First-principles data

| formula | system | theory | remark | result |
|---|---|---|---|---|
| the reaction Cu(cyclo[CCHCHCHCH])* → Cu* + cyclo[CCHCHCHCH]* on Al/Cu-terminated θ-CuAl2(101) | - | r²SCAN+rVV10//rev-vdW-DF2 | the same calculation in rev-vdW-DF2 missed its lab check | barrier height from the adsorbed reactant to the transition state 0.68 eV |
| surface reaction Ir(CH3C(O)CHC(CH2)O)(C2H4)2* = Ir(C2H4)2* + CH3C(O)CHC(CH2)O* at Ir(100) | - | r²SCAN+rVV10//rev-vdW-DF2 | the same calculation in rev-vdW-DF2 missed its lab check; a bond is so stretched that an adsorbate may be little more than its pieces; the barrier may be too low, as DFT didn't follow the whole path | barrier height from the adsorbed reactant to the transition state 0.16 eV |
| the reaction Al(iPr-amd)(CH3)2* → Al(iPr-amd)(CH3)* + CH3* on Al-terminated Ni2Al3(10-11) | iPr-amd: N,N'-diisopropylacetamidinate | rev-vdW-DF2 | this method missed its lab check; the barrier may be too low, as DFT didn't follow the whole path; the barrier may be far too high, as the path may not begin at the reactant's lowest pose | barrier height from the adsorbed reactant to the transition state 0.65 eV; ETS relative to the gas-phase reactant -1.07 eV |
| dissociation of adsorbed IrCl(CO)3 into adsorbed Ir(CO)3 and Cl on Al/Ir-terminated IrAl(110) with 7.8 preadsorbed H atoms per nm² | slab cell with a surface area of 1.02 nm² | optB88-vdW//rev-vdW-DF2 | the same calculation in rev-vdW-DF2 missed its lab check on clean surfaces' barriers; a bond is so stretched that an adsorbate may be little more than its pieces; an adsorbed state may be short-lived | barrier height from the adsorbed reactant to the transition state 0.23 eV |
| CH2CH(CH2)NC(CH3)NC(CH2)CH2* → CH3CNCH(CH2)CH2* + CH2C(CH2)N* on Al-terminated NiAl(100) | - | optB88-vdW//rev-vdW-DF2 | the same calculation in rev-vdW-DF2 missed its lab check | barrier height from the adsorbed reactant to the transition state 0.91 eV |
| Si2Cl6* scission to SiCl2SiCl3* + Cl* on Si-terminated IrSi (011) (axis convention b < a < c) precovered by 10.2 P nm⁻² | slab cell with a surface area of 1.57 nm² | r²SCAN+rVV10//rev-vdW-DF2 | the same calculation in rev-vdW-DF2 missed its lab check on clean surfaces' barriers; the saddle has no imaginary mode on a rigid slab; DFT didn't follow the whole path | barrier height from the adsorbed reactant to the transition state 0.74 eV; ETS relative to the gas-phase reactant 0.12 eV |
| reaction Al(N(CH3)2)3* → Al(N(CH3)2)2* + N(CH3)2* on Al-terminated RuAl(100) precovered with 14.9 Al per nm² | slab cell with a surface area of 1.61 nm² | optB88-vdW//rev-vdW-DF2 | the same calculation in rev-vdW-DF2 missed its lab check on clean surfaces' barriers; the surface itself rearranges; the layer is metastable | barrier height from the adsorbed reactant to the transition state 0.98 eV |
| N(CH3)2 ligand loss, Mo((CH3)3CN)2(N(CH3)2)2(ads) → Mo((CH3)3CN)2(N(CH3)2)(ads) + N(CH3)2(ads), on Mo(321) with 7.8 H atoms/nm² preadsorbed | slab cell with a surface area of 1.67 nm² | r²SCAN+rVV10//rev-vdW-DF2 | the same calculation in rev-vdW-DF2 missed its lab check on clean surfaces' barriers; the barrier may be far too high, as the path may not begin at the reactant's lowest pose; the saddle has no imaginary mode on a rigid slab | barrier height from the adsorbed reactant to the transition state 0.35 eV; ETS relative to the gas-phase reactant -4.39 eV; transition-state destabilisation relative to the clean surface, both energies referenced to the gas (positive = less stable) 0.79 eV |